Computed values

Task: estimate the LDA (VWN) result for L12 PdCu3 in Pm-3m.
Answer: density of states within about 0.4 eV of the Fermi level 0.397 states/eV per atom

Task: estimate the r2SCAN result for a Li-for-Au substitution in BaMg2Au2 in I4/mmm (1 in 10).
Answer: density of states within about 0.4 eV of the Fermi level 0.494 states/eV per atom

Q: What does r2SCAN give for a Te-for-Se substitution (site 1 of 2) in Sc5SbSe4 in C2/m (1 in 12)?
A: The density of states within about 0.4 eV of the Fermi level is 0.566 states/eV per atom.

Task: estimate the PBEsol result for a Na-for-Nb substitution (5-fold site) in tetragonal Nb4N3 (1 in 20).
Answer: density of states within about 0.4 eV of the Fermi level 0.420 states/eV per atom

Task: estimate the mBEEF result for ZrNi2Si6 in Immm.
Answer: density of states within about 0.4 eV of the Fermi level 0.382 states/eV per atom

Q: What does HSE06 give for a Si-for-Ga substitution in ScAuGa in P-6m2 (1 in 12) (remark: doubtful)?
A: The density of states within about 0.4 eV of the Fermi level is 0.359 states/eV per atom.

Task: estimate the r2SCAN+rVV10 result for a neutral Si vacancy (site 2 of 3) in La2Au3AgSi4 in P-4m2 (30-atom cell).
Answer: density of states within about 0.4 eV of the Fermi level 0.339 states/eV per atom

Q: What does r2SCAN+D3(BJ)-ATM give for neutral antisite Cu on the Mg sublattice in Mg2Pd3Cu3 in Pmmm (32-atom cell)?
A: The density of states within about 0.4 eV of the Fermi level is 0.264 states/eV per atom.

Q: What does PBEsol give for a neutral Cd vacancy in Cm3CdO4 in R-3m (32-atom cell) (remark: doubtful)?
A: The density of states within about 0.4 eV of the Fermi level is 0.491 states/eV per atom and the spin polarisation near the Fermi level is -2.64 %.

Q: What does LDA give for a neutral vacant Ta site in TaNb2WC3 in R3m (28-atom cell)?
A: The density of states within about 0.4 eV of the Fermi level is 0.456 states/eV per atom.

Q: What does SOGGA11 give for a Sb-for-Pd substitution in B2 PdCu (1 in 16) (remark: doubtful)?
A: The density of states within about 0.4 eV of the Fermi level is 0.656 states/eV per atom.

Task: estimate the AM05 result for an As-for-Si substitution in Ti2RhSi2 in P4/mbm (1 in 12).
Answer: density of states within about 0.4 eV of the Fermi level 0.571 states/eV per atom

Task: estimate the PBEsol result for Cu4Al7NiO16 in C2221 (middle pair).
Answer: density of states within about 0.4 eV of the Fermi level 0.482 states/eV per atom, spin polarisation near the Fermi level -61.41 %, net spin moment of the cell 5.997 μB and largest spin moment on one atom 0.547 μB

Q: What does LDA give for a Sb-for-Si substitution (4-fold site) in Mo2CoNiSi2 in R3m (1 in 8)?
A: The density of states within about 0.4 eV of the Fermi level is 0.966 states/eV per atom.

Q: What does r2SCAN+SOC give for As substituting for Sb in Ti2SbS in R3m (1 in 16)?
A: The density of states within about 0.4 eV of the Fermi level is 0.678 states/eV per atom.

Q: What does TM give for LaRh6Si4 in P-6m2?
A: The density of states within about 0.4 eV of the Fermi level is 0.369 states/eV per atom.

Q: What does PBEsol give for a Zr-for-Ti substitution in TiB2 in P-3m1 (1 in 18)?
A: The density of states within about 0.4 eV of the Fermi level is 0.134 states/eV per atom.

Task: estimate the HISS result for a Sn-for-Si substitution in LaMn2BSi2 in P4/mmm (1 in 8).
Answer: density of states within about 0.4 eV of the Fermi level 0.215 states/eV per atom, spin polarisation near the Fermi level 49.67 %, net spin moment of the cell 9.157 μB and largest spin moment on one atom 1.600 μB

Q: What does TM give for a neutral vacant Ta site (site 1 of 2) in HfTa3C4 in Cmmm (32-atom cell)?
A: The density of states within about 0.4 eV of the Fermi level is 0.233 states/eV per atom.

Q: What does rev-vdW-DF2 give for HfTiCo2Cu2Al2 in P-4m2?
A: The density of states within about 0.4 eV of the Fermi level is 0.718 states/eV per atom.

Task: estimate the EV93 result for a Cl-for-S substitution (site 4 of 4) in In3GaS4Te2 in Cm (1 in 12).
Answer: density of states within about 0.4 eV of the Fermi level 0.105 states/eV per atom

Task: estimate the BEEF-vdW result for Pd9Ag2Sn in P4/mmm.
Answer: density of states within about 0.4 eV of the Fermi level 0.906 states/eV per atom

Task: estimate the PBEsol result for a Ti-for-Nb substitution in cubic BaNbO3 (25% Ti).
Answer: density of states within about 0.4 eV of the Fermi level 0.251 states/eV per atom

Q: What does r2SCAN+SOC give for a vanadium-for-Mo substitution in beta-Mn-type Mo3Al2C (1 in 12)?
A: The density of states within about 0.4 eV of the Fermi level is 0.609 states/eV per atom.